[r2SCAN+rVV10] C12H8CdN2O3S2 (P-1): zz component of the Cd electric-field-gradient tensor in its principal axis system = 10.5 ×10²¹ V/m², Cd-site field-gradient asymmetry parameter = 0.86
[r2SCAN+rVV10] SnSeS (Pmn21), 119Sn Mössbauer spectrum: average isomer shift relative to CaSnO3 or SnO2 = 1.23 mm/s
[DFT-r2SCAN] Al4Pt2Y (Pnma): incompressibility = 129 GPa
[DFT-r2SCAN] NaCeIrH6 (F-43m): avg. Bader vol. (Na) = 8.9 Å³, avg. Bader vol. (Ce) = 20.9 Å³, avg. Bader vol. (Ir) = 19.3 Å³, avg. Bader vol. (H) = 8.2 Å³
[DFT-r2SCAN] Sn9CaSr2 (P4/mmm): Ca NQCC (absolute value) = 0.273 MHz, highest Ca NQR frequency = 0.058 MHz
[DFT-r2SCAN] manganese carbodiimide (R-3m): effective mass of electrons = 1.50 m_0
[r2SCAN+rVV10] Cm2Sb (I4/mmm): mean net atomic charge of curium from Bader analysis = 0.85 e, average net Bader charge per Sb atom = -1.69 e
[DFT-r2SCAN] PtIrLa3 (C2/m): n(La 5d) per atom summed over filled states = 2.0, centroid of the occupied La 5d PDOS (EF = 0) = -2.35 eV, n(La 4f) per atom summed over filled states = 0.2, centroid of the occupied La 4f PDOS (EF = 0) = -2.46 eV, n(Ir 5d) per atom summed over filled states = 8.0, centroid of the occupied Ir 5d PDOS (EF = 0) = -2.68 eV